Calculated properties

According to transition-state theory with Eckart tunneling on PBE0-D3(BJ)//ωB97X-D3(BJ), the gas-phase protonolysis SiH₃N(CH₃)₂ + CH₃CH₂OH → SiH₂(N(CH₃)₂)(OCH₂CH₃) + H₂ (remark: the same calculation in ωB97M-V missed its lab check on rates) has a log10 of the bimolecular rate constant in cm³/(molecule·s) at 100 °C (high-pressure limit) of -29.1, a log10 of the bimolecular rate constant in cm³/(molecule·s) at 200 °C (high-pressure limit) of -26.3, a log10 of the bimolecular rate constant in cm³/(molecule·s) at 300 °C (high-pressure limit) of -24.4 and a log10 of the bimolecular rate constant in cm³/(molecule·s) at 400 °C (high-pressure limit) of -23.1.
At the r2SCAN+rVV10//rev-vdW-DF2 level, the reaction 1/3 [CuCl]3(g) + 1/2 SiH4(g) → Cu(s) + 1/2 SiCl2(g) + H2(g) (remark: this method missed its lab check, putting depositions too far uphill) shows a ΔE_rxn (electronic) of -0.30 eV, a Gibbs reaction energy at 200 °C, all gases at 1 bar each of -0.70 eV, a Gibbs reaction energy at 300 °C, all gases at 1 bar each of -0.77 eV and a Gibbs reaction energy at 400 °C, all gases at 1 bar each of -0.85 eV.
According to rev-vdW-DF2, the sublimation 1/2 Li2(C10H18N3)2(s) → LiC10H18N3(g) (C10H18N3 has SMILES CN(C)Cc1ccc(CN(C)C)[n-]1) (molecular solid crystallizing in P21/c, primitive cell containing 4 formula units) (remark: this method missed its lab check on differences between like compounds; this functional's sublimation energies depend on the pseudopotentials) has a ΔE_sub (static, no vibrations) of 194.1 kJ mol⁻¹ and a ΔH_sub(298 K) estimated as ΔE_static − 2RT of 189.1 kJ mol⁻¹.
At the r²SCAN level, a Zn atom (bonded to 3 O and 1 H; to 4 O without the defect; 1.69 Å from the defect) at interstitial H (charge -1; as H on metal; nearest metals Zn at 1.6 Å, Zn at 1.7 Å, Ga at 3.2 Å, Ga at 3.2 Å and Ga at 3.5 Å) in amorphous Ga-Zn oxide (Ga:Zn = 1:1) (remark: not checked against measurements; a learned potential made the glass; usually not the lowest form at this charge; includes a lasting rearrangement of the glass; without the cell's charged background, about 0.2 eV higher per unit of positive charge; with the core hole its sign may differ) shows a Zn 1s BE shift (initial state only) vs. mean Zn BE of the defect-free film of 0.05 eV and a Zn 1s binding energy shift in the initial-state approximation, relative to the same atom without the defect of 0.15 eV.
At the DLPNO-CCSD(T)/CBS//B3LYP-D4 plus ωB97M-V/SMD solvation level, Si–H bond cleavage in the silicon cluster model Si(SiH₃)(OH)₂-H by NH₂O⁻ in aqueous solution (associative pathway, 3 additional explicit waters, etchant concentration 1 mol/L) (remark: this method missed its lab check) shows a ΔG(separated reactants → product complex) at 25 °C of -100.7 kJ mol⁻¹.
At the rev-vdW-DF2 level, the band of the antisymmetric deformation of CH3 bonded to C (mixed with the antisymmetric deformation of CH3 bonded to N; 3 modes per cell) at the reacting site before the step N-Hf(NH2)(NEtMe)2* + NH3 → N-Hf(NH2)2(NEtMe)* + HNEtMe (earlier: Hf(NEtMe)4 binds at N-H and loses NEtMe as HNEtMe, then NH3 replaces the grafted group's NEtMe with NH2, releasing HNEtMe) on β-Si3N4(0001) with 6.0 NH2 and 6.0 NH per nm² (1.5 nm² cell) (remark: not checked against measurements) shows an IIR per cell (E ⊥ surface) of 6.6 km/mol.
At the DD-r2SCAN level, Pt on Ga's site in zinc-blende GaP (F-43m) (net spin 1 μB at charge 0 and 0 μB at charge -1) (remark: the spin is unsure; a lower electronic state was found; such barriers missed their lab check, and real ones can be far lower) shows a Marcus activation energy for electron capture by the defect in charge state 0 of 1.81 eV and a Marcus barrier for hole capture in charge state -1 of 0.76 eV.
According to HSE06-D3(BJ)//r2SCAN+rVV10, the etch step CH2F2(g) → CH2 (on 1 Si) + 2 F (each on 1 Si) (CH2F2 breaking its C-F bond) on bare 4H-SiC(11-20) (1.07 nm² cell) (remark: not checked against measurements; its electronic state is in doubt) has a ΔE_rxn (separated reactants → product) of -3.19 eV.
At the DD-RSH-CAM level, Re at the Zr position in ordered Hf₀.₅Zr₀.₅O₂ (P-1) (chemically ordered alloy) shows a r_min(Re–O), charge state q = +3 of 1.79 angstrom, a Δr(Re) from the lattice site, q = +3 of 0.05 angstrom, a r_min(Re–O), charge state q = +2 of 1.84 angstrom, a Δr(Re) from the lattice site, q = +2 of 0.05 angstrom, a r_min(Re–O), charge state q = +1 of 1.94 angstrom and a Δr(Re) from the lattice site, q = +1 of 0.05 angstrom.
According to r2SCAN on HSE06 geometries, Co on Si's site in zinc-blende SiGe (F-43m) (an ordered alloy, charge -1, spin 1, about Cs symmetry, nucleus: Co with 4 Ge at 2.36 to 2.41 Å, part of the defect and with the most spin) has a local spin population from Voronoi analysis of 1.886 electrons.
At the HSE06-D3(BJ)//r2SCAN+rVV10 level, the etch reaction CuCl2(s) + CH3SH(g) → CuCl(SCH3)(g) + HCl(g) of solid CuCl₂ (C2/m) (remark: only r2SCAN+rVV10 has a lab check's verdict) shows an overall reaction energy per atom removed of 1.96 eV.
At the r²SCAN level, Ga at the Al position next to H in an interstitial position in theta-Al₂O₃ (charge -1, C1 symmetry, local vibrational mode: the 2nd highest of 3) shows a kinetic energy distribution (KED) fraction for the H atom in the defect of 0.97.
At the RPBE level, a Si₂Ge-back-bonded Ge dangling bond near the interface of SiO₂ with strain-free Si₀.₅Ge₀.₅(001) (0.5 Å into the Si0.5Ge0.5 from interface 2, total charge 0, reaction: Ge-H → H in one of that atom's back bonds) (remark: one path at one site in one model; the products have a lower arrangement; the same calculation in HSE06 missed its lab check) shows a reverse reaction barrier of 0.07 eV and an energy of the final state relative to the initial state of 1.22 eV.
At the r²SCAN level, Al₂MgO₄ (Fd-3m) (spinel structure, shear on (111) along [11-2], other stresses relaxed) (remark: past the first instability in r2SCAN) shows a volumetric strain at a shear strain of 35% of -3.5 %, a volumetric strain at a shear strain of 38.5% of -3.5 %, a volumetric strain at a shear strain of 42% of -3.1 %, a volumetric strain at a shear strain of 45.5% of -2.6 %, a volumetric strain at a shear strain of 49% of -1.8 % and a volumetric strain at a shear strain of 50.7% of -1.4 %.
According to rev-vdW-DF2, an ordered monolayer of the aminosilane C16H37NSi (O-H* + R-SiMe2(NMe2) → O-SiMe2R* + HNMe2, R = dodecyl) on hydroxylated m-HfO₂(001), 7.6 bridging OH groups per nm² (coverage 2.53 molecules nm⁻², 2 per surface cell) (remark: not checked against measurements) has a monolayer formation energy per molecule from the uncoated substrate and the vapor (negative values favorable) of -1.57 eV and a SAM formation energy per area vs the unfunctionalized surface and gas-phase precursor (favorable when negative) of -4.0 eV/nm².
At the harmonic transition-state theory on optB88-vdW//rev-vdW-DF2 level, the reaction MoH2(EtCp)2* → MoH2(cyclo[C(CHCH3)CHCHCHCH])(EtCp)* + H* on Mo(110) (remark: the same calculation in rev-vdW-DF2 missed its lab check on barriers; an adsorbate's ring lies on the surface, and has nearly left its metal; it probably has a faster way to split) shows a log10 of the rate constant of the forward reaction in s⁻¹ at 200 °C of 10.2, a log10 of the rate constant of the forward reaction in s⁻¹ at 300 °C of 10.7, a log10 of the rate constant of the forward reaction in s⁻¹ at 400 °C of 11.0 and a log10 of the reverse rate constant in s⁻¹ at 300 °C, per site at unit coverages of 4.3.
At the optB88-vdW//rev-vdW-DF2 level, the surface reaction Al(Me-amd)(CH₃)₂* ⟶ Al(CH₃)₂* + Me-amd* on a Co(0001) slab (Me-amd: N,N'-dimethylacetamidinate) (remark: this method puts whole depositions too far uphill) shows a ΔrE for separately adsorbed species of 0.43 eV.
At the r2SCAN+rVV10 level, Mo on Zn's site in ZnTe (F-43m) (remark: this charge state isn't settled) shows a r_min(Mo–Zn), charge state q = -2 of 2.62 angstrom and a Δr(Mo) from the lattice site, q = -2 of 2.66 angstrom.
At the r2SCAN ΔSCF on r2SCAN+rVV10 geometries level, a surface Zr atom (bonded to 6 O, and to N of the adsorbate; 1.4 Å below the adsorbate-free surface's top heavy atom; one of 2 alike) beside intact adsorbed Hf(NEtMe)4 on hydroxylated m-ZrO₂(-111) at a bridging OH coverage of 4.5 nm⁻² (coverage 0.75 × 10¹⁴ cm⁻²) (remark: its lab check passed, but had no case like this; at best metastable, as a reacted form is lower; a bond of the surface opens; less sure for a transition metal in a compound) shows a Zr 3d5/2 core-level shift with respect to the substrate line of -0.02 eV, an initial-state term of ΔEB(Zr 3d5/2) relative to the substrate line of 0.06 eV and a Zr 3d5/2 core-level shift from the substrate line (final-state part only) of -0.08 eV.
According to ωB97M-V/SMD//B3LYP-D4, the oxidation of the Si–Ge bond in Si(GeH₃)₃-GeH₃ (a cluster model of SiGe) by aqueous H₂O₂ in the presence of HCl (3 extra explicit H2O, preassociated etchant at 1 mol/L, concerted oxidation) (remark: this method missed its lab check) has a G(reactant complex) − G(separated reactants) at 25 °C of 28.8 kJ mol⁻¹ and a ΔG(separated reactants → product complex) at 25 °C of -387.1 kJ mol⁻¹.
According to r²SCAN, Ti at the Ga position next to a vacant O site in beta-Ga₂O₃ (Ga site with 6 O neighbours at a mean 2.00 Å and O site with 4 Ga neighbours at a mean 2.01 Å, magnetic moment 1 μ_B at q = +2 and 0 μ_B at q = +1, metastable configuration at q = +1) (remark: one charge is never the lowest (negative U); it has rearranged away from the named sites; the pair isn't bound at some charges; one vibration describes it poorly; from an extrapolated curve; such values missed their lab check) has a SHR in charge state +1, from the geometry of charge state +2 of 95.
At the HSE06 level, H interstitial close to the Si(001)/HfSiO₄ interface (0.1 Å into the amorphous HfSiO4 from interface 2, the lower (001) face of Si against HfSiO4, bonded to 2 Si at charge +1, bonded to 1 Si at charge -1) (remark: one site in one model; a metastable level; this method missed its lab check) shows a (+1/0) charge transition level above the Si VBM of 0.78 eV, an E_CBM(Si) − ε(+1/0) of 0.35 eV, a (+1/0) charge transition level above the VBM of amorphous HfSiO₄ of 4.11 eV, a trap level (+1/0) below EC of a-HfSiO₄ of 1.79 eV, a (0/-1) charge transition level above the Si VBM of 0.69 eV and an E_CBM(Si) − ε(0/-1) of 0.43 eV.
At the r2SCAN+rVV10 level, the etch step (*O)2SiF2 + HF(g) → (*O)SiF3 + *OH (HF breaking the Si-O back bond, with a neighbouring group of the surface as the proton's relay; once the site has reacted with 1 HF) on α-quartz SiO₂(10-10) with 7.6 vicinal silanols per 100 Å² (simulation box with 1.31 nm² in-plane area) (remark: charges from the smooth valence density) shows a transition-state Bader charge summed over all atoms of the incoming gas of -0.11 e and an overall Bader (AIM) charge on the atoms of gas-phase origin with the products adsorbed on the surface of -0.13 e.
At the r2SCAN + Landauer transport level, Ag at the grain boundary of a Σ5 (001) twist bicrystal of fcc Ir (substitutional at Ir site, 2.71 solute atoms/nm²) (remark: this method missed its lab check on pure metals' clean boundaries; may not be converged) shows a solute-induced increase in specific grain boundary resistance of 0.162 fΩ m², a Sharvin-corrected specific resistance of 0.766 fΩ m², an average reflection probability R of 60.8 % and a G/A (Landauer) of 0.7940 ×10¹⁵ S/m².